Simulation summary

hydroxylated monoclinic ZrO2(-111), with 4.5 bridging OH per nm², reaction [C4H9S]* + MoCl5 → Cl* + [C4H9S]MoCl4 at a full inhibitor layer of butanethiol (bound by BuSH + OH* → C4H9S* + H2O; 3.0 per nm²), 1.33 nm² cell, gas at 10 Pa by transition-state theory on r2SCAN+rVV10 (remark: not checked against measurements; in the adsorbed product the ligand only bridges to the surface; no saddle was found; the products lie above the transition state; with estimated vibrations) => log10 of the net rate per site in s⁻¹, ignoring competing reactions (250 °C) 2.0, log10 of the net rate per site in s⁻¹, ignoring competing reactions (400 °C) 4.1, log10 of the net rate per site in s⁻¹, ignoring competing reactions (550 °C) 4.0
gas-phase reaction Sn(OEt)2 → Sn(OEt) + OEt by CCSD(T)//PBE0-D3(BJ) (remark: not checked against measurements) => bond dissociation enthalpy at 298 K 349.3 kJ/mol
AlF_ads on rhodium (111) by r2SCAN+rVV10//rev-vdW-DF2 (remark: the same calculation in rev-vdW-DF2 missed its lab check on binding energies; the slab's lower magnetic state isn't used) => harmonic free energy of adsorption at 10 Pa (200 °C) -2.53 eV, harmonic free energy of adsorption at 10 Pa (300 °C) -2.30 eV, harmonic free energy of adsorption at 10 Pa (400 °C) -2.07 eV
process e⁻ + Si(SH)4 → Si(SH)3 + SH⁻ (dissociative attachment, gas phase) by ωB97M-V//ωB97X-D3(BJ) (remark: not checked against measurements) => thermochemical threshold energy at 0 K 1.48 eV
c-Si, Pt_Si-F_i complex, 0 charge state, S = 1/2, symmetry close to Cs by r2SCAN on HSE06 geometries (remark: sensitive to the k-mesh) => net spin on all the F atoms 0.00 electrons, net spin on all the Pt atoms 0.19 electrons, net spin on all the Si atoms 0.81 electrons
C [Fd-3m, no. 227], point defect F_C, charge -2, spin 1/2, about Cs symmetry, nucleus: C with 3 C at 1.45 to 1.46 Å, 2.95 Å from the atom with the most spin, mean of 2 alike by r2SCAN on HSE06 geometries (remark: in a test radical the isotropic part was over 25% off the all-electron value) => isotropic ¹³C hyperfine coupling a 26.8 MHz, axial ¹³C hyperfine coupling b (A∥ = a + 2b) 11.4 MHz
CH2OH_ads on molybdenum (321) by r2SCAN+rVV10//rev-vdW-DF2 (remark: the same calculation in rev-vdW-DF2 missed its lab check) => formation energy (against CH4(g), H2O(g) and H2(g)) 0.24 eV
Si2N2O [Cmc21, no. 36], diffusion of interstitial Li, path: the lowest for long-range travel along one line, charge +1 by HSE06 (remark: not checked against measurements) => lowest principal value of the saddle's elastic dipole less the ground state's orientation average (positive if it expands the crystal) 1.5 eV, middle principal value of the saddle's elastic dipole less the ground state's orientation average (positive if it expands the crystal) 4.5 eV, highest principal value of the saddle's elastic dipole less the ground state's orientation average (positive if it expands the crystal) 6.6 eV